Computed values

* ScHf2Rh3 (space group P4/mmm): r2SCAN ρ × λ parallel to the c axis 7.465 10⁻¹⁶ Ω m²
* Cu2ZnBr4 (space group P-42m): PET-OMAD-S (machine-learned potential) bulk modulus B 28 GPa
* CsNO2 (space group Imm2): MACE-MPA-0 (machine-learned potential) (remark: doubtful: it relaxed to a cell whose proportions differ from the given one's by over 8%; without LO-TO splitting) highest-frequency Γ mode without LO–TO splitting 1281 cm⁻¹
* Mg3NCl2I (space group Pm): r²SCAN+rVV10 (remark: doubtful) hole effective mass mh* harmonically averaged over directions 0.743 mₑ
* AuInS2 (space group R-3m), under uniaxial strain of +2% in the [0001] direction: PBEsol theoretical energy band gap 0.61 eV
* ordered Si1.5Ge0.5C (space group I-4m2), (100)-plane biaxial strain: +3%, cell clamped out of plane: r2SCAN density of states within about 0.2 eV of the Fermi energy 0.154 states/eV per atom, polarization-averaged intraband plasma energy 3.657 eV, bulk resistivity × MFP, directional mean 28.76 10⁻¹⁶ Ω m², strain energy 25.53 meV/atom, average of the two in-plane principal stresses (tension taken as positive) 9.866 GPa
* Tl2AlH5 (space group P4/mmm): evGW0@r²SCAN theoretical lowest direct band-gap energy E_dir 2.632 eV
* MnCoPtNi (space group Pmmm), +0.75% biaxial strain in the (001) plane: WC density of states within about 0.2 eV of the Fermi energy 1.242 states/eV per atom, mean Fermi velocity ⟨vF⟩ 2.661 10⁵ m/s, spin polarization around the Fermi energy -17.22 %, largest on-site spin moment 3.278 Bohr magnetons
* Y2O2ClI (space group P4mm): r2SCAN softest optical mode frequency at q = 0 (negative if unstable) 64.15 cm⁻¹, lattice thermal conductivity at 300 K, averaged over x, y and z 3.318 W/(m K), in-plane (⊥ c) lattice thermal conductivity at 300 K 4.763 W/(m K), phonon thermal conductivity along the c-axis at 300 K 0.428 W/(m K), isotropic average of the lattice thermal conductivity tensor at 300 K in the absence of isotopic disorder 3.326 W/(m K)
* TiMo2 (space group Cmmm): PBEsol ρ(300 K) 14.8 uOhm cm
* BaSrGe4As4 (space group P2/m): rVV10 softest optical mode frequency at q = 0 (negative if unstable) 55.62 cm⁻¹
* CaAgPtGe2 (space group I-4m2): MS-PBEl (remark: doubtful: it includes the strain energy of another functional's geometry) heat of formation -0.55 eV/atom